Calculated properties

## Ba4 Ca1 O12 Pa3 (space group Im-3m, no. 229)
r2SCAN results
minimum protactinium–oxygen bond distance d_min: 2.12 Å
minimum calcium–oxygen bond distance d_min: 2.32 Å
minimum barium–oxygen bond distance d_min: 3.14 Å

## O6 Tl1 U2 (space group Imma, no. 74)
r2SCAN+U results
minimum uranium–oxygen bond distance d_min: 2.07 Å
minimum thallium–oxygen bond distance d_min: 2.57 Å

## Fe1 Mn1 Pd4 (space group Cmmm, no. 65)
r2SCAN results
minimum iron–palladium bond distance d_min: 2.63 Å
minimum manganese–palladium bond distance d_min: 2.63 Å

## Al2 Cu1 O14 P4 (space group P21/c, no. 14)
r2SCAN+U results
minimum phosphorus–oxygen bond distance d_min: 1.48 Å
minimum aluminum–oxygen bond distance d_min: 1.83 Å
minimum copper–oxygen bond distance d_min: 1.92 Å

## C5H3Cl2NS5 (space group P-1, no. 2)
r2SCAN+rVV10 results
minimum carbon–hydrogen bond distance d_min: 1.09 Å
minimum carbon–nitrogen bond distance d_min: 1.37 Å
C–C nearest-neighbor distance: 1.38 Å
minimum carbon–chlorine bond distance d_min: 1.69 Å
minimum carbon–sulfur bond distance d_min: 1.73 Å
S–S nearest-neighbor distance: 2.05 Å

## ordered Rb1.5Na0.5US3 (space group C2/m, no. 12)
r2SCAN+rVV10 results
minimum uranium–sulfur bond distance d_min: 2.72 Å
minimum sodium–sulfur bond distance d_min: 2.92 Å
minimum rubidium–sulfur bond distance d_min: 3.21 Å

## C1 Co2 P1 Y1 (space group Cmcm, no. 63)
r2SCAN results
minimum cobalt–carbon bond distance d_min: 1.77 Å
minimum cobalt–phosphorus bond distance d_min: 2.28 Å
minimum yttrium–carbon bond distance d_min: 2.51 Å

## LiCrV(P2O7)2 (space group P1)
r2SCAN+U results
minimum phosphorus–oxygen bond distance d_min: 1.49 Å
minimum vanadium–oxygen bond distance d_min: 1.85 Å
minimum lithium–oxygen bond distance d_min: 1.93 Å
minimum chromium–oxygen bond distance d_min: 1.95 Å

## Cl6 Rb2 Sn1 Zn1 (space group P1, no. 1)
r2SCAN+rVV10 results
minimum zinc–chlorine bond distance d_min: 2.25 Å
minimum tin–chlorine bond distance d_min: 2.52 Å
minimum rubidium–chlorine bond distance d_min: 3.26 Å

## Mg3 Rh1 Y1 (space group P21/m, no. 11)
r2SCAN results
minimum magnesium–rhodium bond distance d_min: 2.70 Å
minimum yttrium–rhodium bond distance d_min: 2.76 Å

## Al4 Ni15 Sn1 (space group P4/mmm, no. 123)
r2SCAN results
Ni–Ni nearest-neighbor distance: 2.48 Å
minimum nickel–aluminum bond distance d_min: 2.49 Å
minimum nickel–tin bond distance d_min: 2.52 Å

## Nb1 S6 Ta2 (space group C2/m, no. 12)
r2SCAN+rVV10 results
minimum tantalum–sulfur bond distance d_min: 2.39 Å
minimum niobium–sulfur bond distance d_min: 2.49 Å

## Ga1 Mg2 Zn1 (space group P4/mmm, no. 123)
r2SCAN results
minimum magnesium–gallium bond distance d_min: 2.91 Å
minimum magnesium–zinc bond distance d_min: 2.91 Å

## Mg1 Pd6 Zr1 (space group P4/mmm, no. 123)
r2SCAN results
minimum magnesium–palladium bond distance d_min: 2.80 Å
Pd–Pd nearest-neighbor distance: 2.80 Å
minimum zirconium–palladium bond distance d_min: 2.81 Å

## Ba4 Cu6 O13 Y2 (space group Fmmm, no. 69)
r2SCAN results
minimum copper–oxygen bond distance d_min: 1.81 Å
minimum yttrium–oxygen bond distance d_min: 2.37 Å
minimum barium–oxygen bond distance d_min: 2.70 Å

## C14H10BrNO2 (space group Cc, no. 9)
r2SCAN+rVV10 results
minimum hydrogen–nitrogen bond distance d_min: 1.02 Å
minimum carbon–hydrogen bond distance d_min: 1.08 Å
minimum carbon–oxygen bond distance d_min: 1.21 Å
C–C nearest-neighbor distance: 1.38 Å
minimum carbon–nitrogen bond distance d_min: 1.39 Å
minimum carbon–bromine bond distance d_min: 1.90 Å